First-principles data

V$_{2}$MnYO$_{6}$ [Pmc2$_{1}$, No. 26]
functional: r2SCAN
density: 5.38 g/cm³
energy above competing phases: 29 meV/atom
cohesive energy: 6.21 eV/atom
states at Fermi level: 0.21 per eV per atom

kieserite (MgSO$_{4}$·H$_{2}$O)
functional: HSE06
calculated band gap: 7.62 eV